Relaxed structures from a DFT study of interstitial Ru at the perfect 60° dislocation in Si (Fd-3m)

They can include metastable forms and reference structures, such as a clean host or a free molecule. Learned potentials proposed many of the starting structures, and made any amorphous part.

The defect in the dipole's cell (RuSi576), relaxed in r2SCAN:
577
Lattice="18.2425 -18.9558 -1.0481 21.6862 18.9558 0.6063 0 0 15.3992" pbc="T T T"
Si 23.831 -0.4 -0.191
Si 25.976 0.442 -0.207
Si 17.617 -2.756 -0.064
Si 19.832 -16.2 0.015
Si 22.116 -15.402 0.026
Si 22.249 -5.925 0.047
Si 15.47 -3.592 0.006
Si 22.085 -3.559 -0.034
Si 24.289 -2.741 -0.014
Si 15.494 -15.425 0.072
Si 15.643 -13.074 0.14
Si 22.277 -13.034 0.074
Si 24.55 -12.272 0.112
Si 17.847 -12.245 0.093
Si 17.888 -9.886 0.109
Si 24.59 -9.878 0.108
Si 20.097 -9.083 0.083
Si 13.495 -6.827 0.147
Si 20.039 -6.72 0.051
Si 26.831 -6.654 0.117
Si 15.635 -5.945 0.088
Si 29.075 -3.313 0.129
Si 11.293 -3.176 0.144
Si 13.539 -9.145 0.179
Si 26.845 -9.079 0.165
Si 29.084 -5.765 0.179
Si 11.34 -9.876 0.346
Si 31.521 -2.637 0.342
Si 10.892 -0.927 0.332
Si 9.122 -6.14 0.486
Si 38.798 -0.421 0.518
Si 32.255 -0.337 0.462
Si 34.527 0.404 0.502
Si 6.91 -6.787 0.61
Si 9.138 -3.855 0.59
Si 34.964 2.74 0.728
Si 4.984 -2.75 0.763
Si 30.815 3.833 0.896
Si 33.031 6.775 0.883
Si 5.439 -0.416 0.98
Si 7.712 0.309 1.045
Si 1.151 0.413 0.978
Si 30.82 6.121 1.005
Si 29.069 0.896 1.136
Si 8.406 2.618 1.136
Si 28.598 9.863 1.149
Si 28.659 3.145 1.324
Si 10.847 3.288 1.342
Si 10.844 5.741 1.295
Si 26.447 6.808 1.335
Si 13.085 9.057 1.31
Si 26.4 9.128 1.308
Si 17.68 5.92 1.427
Si 24.301 5.935 1.394
Si 13.097 6.633 1.357
Si 19.891 6.72 1.428
Si 19.832 9.086 1.397
Si 15.34 9.863 1.369
Si 22.047 9.882 1.376
Si 22.087 12.242 1.397
Si 15.381 12.257 1.364
Si 17.652 13.034 1.405
Si 24.298 13.062 1.352
Si 17.802 15.406 1.447
Si 24.449 15.415 1.426
Si 15.629 2.729 1.492
Si 22.316 2.752 1.539
Si 17.837 3.553 1.51
Si 24.468 3.582 1.473
Si 20.1 16.195 1.473
Si 13.978 -0.454 1.673
Si 20.54 -0.408 1.721
Si 27.194 -0.297 1.741
Si 16.118 0.392 1.66
Si 22.719 0.409 1.725
Si 18.74 -3.565 1.877
Si 25.526 -3.502 1.935
Si 14.37 -2.804 1.926
Si 20.92 -2.758 1.864
Si 16.531 -16.233 1.975
Si 18.766 -15.397 1.951
Si 18.933 -13.036 2.006
Si 21.171 -12.237 1.999
Si 21.216 -9.869 2.007
Si 16.793 -9.093 2.039
Si 23.453 -9.082 2.021
Si 16.73 -6.74 2.013
Si 23.409 -6.702 1.982
Si 18.913 -5.925 1.966
Si 25.642 -5.887 2.017
Si 12.359 -3.904 2.048
Si 27.767 -2.616 1.987
Si 14.581 -12.256 2.072
Si 14.61 -9.92 2.099
Si 27.971 -9.926 2.108
Si 30.22 -6.625 2.127
Si 12.43 -6.186 2.125
Si 32.509 -5.884 2.238
Si 10.236 -9.16 2.309
Si 32.623 -3.497 2.272
Si 34.971 -2.754 2.345
Si 31.184 0.709 2.268
Si 10.225 -6.86 2.37
Si 35.513 -0.426 2.428
Si 37.779 0.385 2.462
Si 5.861 -5.967 2.558
Si 8.121 -2.951 2.55
Si 5.935 -3.64 2.654
Si 33.971 3.62 2.671
Si 10.849 -0.896 2.777
Si 31.771 2.931 2.766
Si 34.063 5.95 2.777
Si 2.18 -0.399 2.909
Si 4.474 0.404 2.944
Si 8.572 -0.671 2.962
Si 4.958 2.74 2.998
Si 29.73 6.813 2.985
Si 29.702 9.119 3.043
Si 7.304 3.463 3.062
Si 7.422 5.854 3.093
Si 27.563 6.035 3.241
Si 9.71 6.595 3.196
Si 11.959 9.897 3.216
Si 25.312 9.925 3.231
Si 12.155 2.625 3.321
Si 14.29 5.877 3.302
Si 16.524 6.695 3.341
Si 23.196 6.729 3.319
Si 16.481 9.074 3.304
Si 23.135 9.084 3.295
Si 18.716 9.874 3.324
Si 18.758 12.246 3.335
Si 25.342 12.254 3.264
Si 21.002 13.037 3.334
Si 25.572 2.792 3.415
Si 14.402 3.495 3.382
Si 21.183 3.564 3.446
Si 27.667 3.708 3.358
Si 21.01 5.924 3.361
Si 21.163 15.4 3.397
Si 23.416 16.219 3.378
Si 12.694 0.307 3.502
Si 18.999 2.755 3.46
Si 17.226 -0.418 3.628
Si 19.391 0.407 3.62
Si 23.925 -0.391 3.673
Si 26.097 0.48 3.669
Si 22.085 -3.556 3.804
Si 17.626 -2.762 3.794
Si 24.294 -2.744 3.82
Si 19.827 -16.196 3.865
Si 15.478 -15.425 3.906
Si 22.109 -15.396 3.874
Si 22.274 -13.03 3.921
Si 17.844 -12.247 3.938
Si 20.096 -9.084 3.929
Si 20.039 -6.719 3.894
Si 15.635 -5.951 3.942
Si 22.25 -5.923 3.891
Si 15.481 -3.597 3.852
Si 11.217 -2.997 3.859
Si 15.636 -13.071 3.977
Si 24.546 -12.269 3.958
Si 17.886 -9.887 3.956
Si 24.587 -9.878 3.954
Si 26.842 -9.082 4.011
Si 26.825 -6.659 3.963
Si 29.075 -5.774 4.021
Si 29.055 -3.324 3.964
Si 13.543 -9.178 4.057
Si 13.508 -6.868 4.051
Si 11.338 -9.9 4.2
Si 31.481 -2.65 4.175
Si 32.083 -0.322 4.191
Si 9.132 -6.096 4.322
Si 34.414 0.416 4.311
Si 6.92 -6.762 4.449
Si 9.132 -3.798 4.414
Si 38.784 -0.421 4.39
Si 5.008 -2.751 4.625
Si 34.937 2.74 4.563
Si 33.024 6.748 4.74
Si 1.124 0.42 4.831
Si 30.839 3.763 4.791
Si 5.54 -0.427 4.859
Si 30.818 6.067 4.873
Si 7.883 0.288 4.977
Si 8.439 2.623 4.994
Si 28.603 9.883 4.989
Si 10.85 5.744 5.148
Si 26.442 6.837 5.138
Si 26.401 9.152 5.132
Si 10.862 3.296 5.199
Si 24.305 5.941 5.239
Si 13.1 6.633 5.207
Si 13.086 9.055 5.16
Si 15.34 9.859 5.22
Si 22.046 9.882 5.228
Si 15.381 12.249 5.219
Si 22.089 12.244 5.25
Si 24.303 13.06 5.213
Si 15.617 2.729 5.341
Si 28.746 2.962 5.309
Si 24.463 3.586 5.328
Si 17.676 5.916 5.283
Si 19.889 6.716 5.283
Si 19.831 9.083 5.252
Si 17.648 13.033 5.269
Si 17.792 15.405 5.333
Si 24.463 15.416 5.285
Si 20.088 16.194 5.339
Si 22.313 2.756 5.383
Si 17.832 3.547 5.364
Si 13.847 -0.499 5.497
Si 16.014 0.381 5.496
Si 22.727 0.412 5.548
Si 20.559 -0.408 5.556
Si 18.752 -3.567 5.73
Si 20.932 -2.758 5.713
Si 27.25 -0.338 5.658
Si 16.513 -16.219 5.822
Si 18.757 -15.396 5.798
Si 21.167 -12.241 5.849
Si 23.398 -6.713 5.83
Si 18.923 -5.925 5.816
Si 12.287 -3.736 5.812
Si 25.488 -3.526 5.771
Si 14.373 -2.808 5.764
Si 27.717 -2.671 5.816
Si 18.928 -13.036 5.855
Si 14.603 -12.267 5.928
Si 21.21 -9.873 5.856
Si 16.8 -9.088 5.889
Si 23.447 -9.092 5.87
Si 16.741 -6.735 5.863
Si 12.383 -6.06 5.941
Si 25.628 -5.907 5.865
Si 14.63 -9.942 5.958
Si 27.967 -9.928 5.956
Si 30.206 -6.634 5.974
Si 10.24 -9.143 6.148
Si 32.496 -5.888 6.082
Si 32.571 -3.503 6.118
Si 10.217 -6.84 6.208
Si 34.916 -2.731 6.213
Si 31.437 0.628 6.222
Si 35.386 -0.386 6.288
Si 37.716 0.405 6.31
Si 29.137 0.839 6.332
Si 5.879 -5.962 6.411
Si 8.181 -2.95 6.423
Si 5.977 -3.631 6.516
Si 34.033 3.631 6.545
Si 34.083 5.957 6.632
Si 2.182 -0.397 6.726
Si 4.448 0.415 6.747
Si 31.859 2.911 6.66
Si 4.96 2.746 6.836
Si 29.722 6.839 6.821
Si 8.769 -0.727 6.918
Si 7.305 3.477 6.9
Si 7.42 5.862 6.937
Si 29.704 9.141 6.881
Si 9.709 6.598 7.043
Si 27.612 3.85 7.135
Si 27.526 6.141 7.063
Si 23.142 9.085 7.145
Si 11.955 9.893 7.063
Si 25.33 9.903 7.088
Si 25.359 12.242 7.117
Si 12.156 2.594 7.18
Si 14.397 3.487 7.236
Si 14.285 5.872 7.156
Si 21.019 5.92 7.212
Si 16.518 6.696 7.195
Si 23.206 6.731 7.169
Si 16.474 9.079 7.161
Si 18.712 9.873 7.177
Si 18.756 12.244 7.192
Si 21 13.034 7.184
Si 21.165 15.396 7.247
Si 23.409 16.224 7.219
Si 19.003 2.753 7.309
Si 25.579 2.788 7.253
Si 21.189 3.559 7.298
Si 17.224 -0.414 7.444
Si 12.754 0.28 7.425
Si 23.845 -0.401 7.515
Si 19.401 0.405 7.451
Si 25.995 0.441 7.501
Si 17.621 -2.757 7.636
Si 19.836 -16.195 7.708
Si 22.118 -15.403 7.722
Si 20.042 -6.716 7.748
Si 22.251 -5.924 7.744
Si 15.472 -3.593 7.706
Si 22.089 -3.558 7.659
Si 24.294 -2.745 7.675
Si 15.524 -15.385 7.779
Si 15.658 -13.046 7.844
Si 22.274 -13.037 7.771
Si 24.544 -12.282 7.81
Si 17.86 -12.228 7.792
Si 17.894 -9.874 7.808
Si 24.577 -9.893 7.806
Si 20.103 -9.077 7.781
Si 13.496 -6.828 7.847
Si 26.797 -6.697 7.814
Si 15.637 -5.945 7.787
Si 28.929 -3.42 7.784
Si 11.293 -3.178 7.844
Si 13.54 -9.145 7.877
Si 26.828 -9.106 7.863
Si 29.032 -5.831 7.871
Si 11.34 -9.876 8.044
Si 31.263 -2.784 7.977
Si 10.893 -0.928 8.03
Si 32.056 -0.586 8.115
Si 9.124 -6.142 8.184
Si 38.821 -0.423 8.193
Si 6.91 -6.788 8.306
Si 9.139 -3.856 8.289
Si 34.618 0.497 8.316
Si 4.984 -2.749 8.459
Si 35.001 2.804 8.457
Si 30.827 3.826 8.605
Si 33.034 6.775 8.581
Si 5.437 -0.414 8.671
Si 7.711 0.31 8.739
Si 1.168 0.418 8.666
Si 30.825 6.116 8.706
Si 29.135 0.84 8.763
Si 8.405 2.618 8.833
Si 28.599 9.862 8.842
Si 28.689 3.092 9.033
Si 10.846 3.289 9.04
Si 10.843 5.742 8.994
Si 26.453 6.8 9.034
Si 13.083 9.061 9.011
Si 26.403 9.122 9.007
Si 17.679 5.918 9.13
Si 24.306 5.932 9.093
Si 13.095 6.635 9.057
Si 19.891 6.717 9.129
Si 19.833 9.082 9.099
Si 15.333 9.878 9.075
Si 22.046 9.881 9.076
Si 22.088 12.242 9.097
Si 15.37 12.279 9.079
Si 17.642 13.049 9.115
Si 24.298 13.064 9.051
Si 24.45 15.417 9.122
Si 15.628 2.729 9.193
Si 22.321 2.75 9.238
Si 17.836 3.552 9.211
Si 24.474 3.578 9.172
Si 17.782 15.426 9.174
Si 20.086 16.196 9.182
Si 13.977 -0.454 9.373
Si 20.547 -0.409 9.422
Si 27.241 -0.315 9.442
Si 16.116 0.392 9.36
Si 22.727 0.407 9.428
Si 18.748 -3.562 9.578
Si 25.501 -3.515 9.637
Si 14.371 -2.805 9.626
Si 20.931 -2.758 9.565
Si 16.576 -16.179 9.681
Si 18.804 -15.371 9.652
Si 18.948 -13.016 9.707
Si 21.182 -12.228 9.699
Si 21.218 -9.864 9.707
Si 16.797 -9.087 9.739
Si 23.452 -9.084 9.721
Si 16.734 -6.735 9.713
Si 23.402 -6.706 9.683
Si 18.918 -5.922 9.666
Si 25.632 -5.902 9.718
Si 12.359 -3.904 9.748
Si 27.731 -2.654 9.686
Si 14.587 -12.242 9.776
Si 14.614 -9.909 9.801
Si 27.97 -9.925 9.808
Si 30.22 -6.609 9.827
Si 12.431 -6.186 9.825
Si 32.508 -5.798 9.939
Si 10.236 -9.161 10.008
Si 32.471 -3.361 9.955
Si 34.953 -2.659 10.044
Ru 33.361 -0.707 10.046
Si 10.226 -6.861 10.069
Si 35.779 -0.41 10.103
Si 31.207 0.727 10.067
Si 8.12 -2.951 10.249
Si 37.958 0.436 10.182
Si 5.862 -5.967 10.254
Si 5.934 -3.639 10.351
Si 33.973 3.654 10.386
Si 10.846 -0.896 10.476
Si 31.774 2.959 10.495
Si 34.065 5.974 10.485
Si 2.193 -0.398 10.601
Si 4.482 0.404 10.639
Si 8.568 -0.67 10.66
Si 4.959 2.741 10.697
Si 29.729 6.82 10.68
Si 29.7 9.125 10.738
Si 7.305 3.463 10.761
Si 7.421 5.853 10.793
Si 27.57 6.018 10.934
Si 9.711 6.596 10.896
Si 11.96 9.907 10.915
Si 25.313 9.927 10.925
Si 12.154 2.626 11.021
Si 14.289 5.88 11.002
Si 16.522 6.7 11.041
Si 23.198 6.727 11.016
Si 16.477 9.081 11.004
Si 23.138 9.082 10.993
Si 18.715 9.875 11.022
Si 18.758 12.247 11.031
Si 25.342 12.255 10.96
Si 21.003 13.038 11.031
Si 25.578 2.785 11.111
Si 14.401 3.497 11.082
Si 21.183 3.562 11.142
Si 27.678 3.684 11.057
Si 21.011 5.921 11.059
Si 21.172 15.4 11.091
Si 23.422 16.221 11.074
Si 12.691 0.308 11.201
Si 18.999 2.753 11.157
Si 17.226 -0.418 11.327
Si 19.391 0.406 11.318
Si 23.945 -0.391 11.371
Si 26.126 0.477 11.366
Si 22.092 -3.553 11.513
Si 17.629 -2.761 11.493
Si 24.303 -2.744 11.535
Si 19.841 -16.19 11.571
Si 15.5 -15.399 11.609
Si 22.118 -15.394 11.577
Si 22.276 -13.029 11.623
Si 17.855 -12.235 11.64
Si 20.102 -9.078 11.631
Si 20.043 -6.714 11.597
Si 15.637 -5.949 11.643
Si 22.253 -5.92 11.595
Si 15.483 -3.596 11.551
Si 11.215 -2.997 11.558
Si 15.648 -13.052 11.679
Si 24.546 -12.274 11.66
Si 17.892 -9.878 11.658
Si 24.581 -9.886 11.656
Si 26.832 -9.098 11.714
Si 26.805 -6.685 11.667
Si 29.043 -5.814 11.726
Si 28.956 -3.396 11.685
Si 13.545 -9.172 11.759
Si 13.509 -6.863 11.752
Si 11.339 -9.891 11.904
Si 31.305 -2.74 11.915
Si 31.858 -0.465 11.924
Si 34.535 0.458 11.937
Si 9.132 -6.096 12.022
Si 6.919 -6.76 12.148
Si 9.13 -3.797 12.114
Si 38.857 -0.436 12.115
Si 5.01 -2.751 12.325
Si 34.968 2.767 12.254
Si 33.023 6.76 12.447
Si 1.171 0.424 12.537
Si 30.815 3.803 12.488
Si 5.539 -0.426 12.562
Si 30.811 6.098 12.578
Si 7.882 0.288 12.677
Si 8.439 2.624 12.694
Si 28.602 9.886 12.687
Si 10.85 5.747 12.849
Si 26.44 6.838 12.823
Si 26.4 9.153 12.824
Si 10.862 3.298 12.899
Si 24.305 5.938 12.935
Si 13.1 6.639 12.907
Si 13.086 9.065 12.859
Si 19.833 9.082 12.947
Si 15.336 9.881 12.914
Si 22.048 9.881 12.925
Si 22.091 12.243 12.946
Si 15.378 12.281 12.905
Si 24.304 13.06 12.91
Si 15.617 2.729 13.04
Si 28.742 2.964 13.023
Si 24.462 3.583 13.022
Si 17.677 5.915 12.98
Si 19.889 6.715 12.98
Si 17.649 13.052 12.95
Si 17.802 15.43 12.994
Si 24.466 15.416 12.983
Si 20.1 16.192 13.027
Si 22.311 2.755 13.079
Si 17.832 3.547 13.061
Si 13.845 -0.498 13.195
Si 16.013 0.381 13.194
Si 22.727 0.412 13.239
Si 20.559 -0.409 13.251
Si 18.751 -3.566 13.432
Si 20.932 -2.758 13.416
Si 27.272 -0.323 13.369
Si 16.522 -16.223 13.518
Si 18.763 -15.395 13.503
Si 23.403 -6.708 13.536
Si 18.924 -5.924 13.518
Si 12.286 -3.733 13.511
Si 25.502 -3.515 13.501
Si 14.373 -2.807 13.463
Si 18.932 -13.035 13.557
Si 14.604 -12.263 13.629
Si 21.17 -12.239 13.551
Si 21.213 -9.871 13.558
Si 16.801 -9.087 13.591
Si 23.45 -9.088 13.573
Si 16.741 -6.734 13.564
Si 12.382 -6.058 13.641
Si 25.634 -5.899 13.573
Si 27.736 -2.654 13.566
Si 14.631 -9.939 13.66
Si 27.969 -9.924 13.659
Si 30.213 -6.626 13.678
Si 32.502 -5.876 13.783
Si 32.595 -3.488 13.806
Si 10.238 -9.138 13.852
Si 10.217 -6.837 13.91
Si 34.944 -2.737 13.871
Si 35.454 -0.402 13.907
Si 31.454 0.651 13.931
Si 37.755 0.398 13.996
Si 5.878 -5.963 14.112
Si 8.18 -2.95 14.123
Si 29.147 0.856 14.087
Si 5.976 -3.631 14.218
Si 34.032 3.637 14.23
Si 31.851 2.943 14.331
Si 34.085 5.961 14.335
Si 2.193 -0.399 14.445
Si 4.455 0.415 14.456
Si 4.963 2.747 14.542
Si 29.713 6.853 14.526
Si 8.767 -0.727 14.619
Si 7.307 3.478 14.603
Si 7.422 5.864 14.639
Si 29.701 9.152 14.584
Si 9.71 6.601 14.745
Si 27.587 3.876 14.825
Si 27.512 6.161 14.756
Si 16.475 9.081 14.848
Si 23.142 9.085 14.844
Si 11.957 9.899 14.767
Si 25.33 9.902 14.784
Si 25.359 12.242 14.815
Si 12.157 2.595 14.88
Si 14.398 3.487 14.935
Si 14.286 5.873 14.854
Si 21.019 5.921 14.91
Si 16.519 6.698 14.889
Si 23.206 6.73 14.866
Si 18.713 9.875 14.868
Si 18.758 12.247 14.873
Si 21.003 13.033 14.88
Si 21.173 15.393 14.939
Si 23.415 16.223 14.919
Si 19.003 2.753 15.007
Si 25.568 2.791 14.952
Si 21.188 3.56 14.995
Si 17.224 -0.413 15.141
Si 12.754 0.281 15.124
Si 19.402 0.405 15.146
